First-principles data

ordered AlAs0.5P0.5 in I-42d by HSE06 hybrid DFT => calculated energy band gap 2.15 eV
potassium thorium phosphide K2ThP2 in P-3m1 by HSE06 hybrid DFT => calculated energy band gap 1.74 eV
Cm2RuH6 in Fm-3m by HSE06 hybrid DFT => calculated energy band gap 0.00 eV
W3Mo2Cr intermetallic in Cmmm by r2SCAN meta-GGA => calculated energy band gap 0.00 eV
Sr2AuIn6 in P-3m1 by r2SCAN meta-GGA => calculated energy band gap 0.00 eV
gallium aluminum vanadium fluoride GaAlVF6 in P312 by HSE06 hybrid DFT => calculated energy band gap 3.63 eV
RhSnIrO6 in P42nm by HSE06 hybrid DFT => calculated energy band gap 0.77 eV
cesium rubidium cadmium hydride CsRbCdH4 in Cmcm by HSE06 hybrid DFT => calculated energy band gap 4.17 eV
strontium magnesium hydride SrMg2H6 in P4/mmm by HSE06 hybrid DFT => calculated energy band gap 3.76 eV
lanthanum scandium sulfide La3ScS6 in R-3 by HSE06 hybrid DFT => calculated energy band gap 3.50 eV
hafnium iridium silicide Hf4Ir7Si6 in Im-3m by r2SCAN meta-GGA => calculated energy band gap 0.00 eV
C9H10ClF2NPd in P-1 by HSE06 hybrid DFT => calculated energy band gap 4.22 eV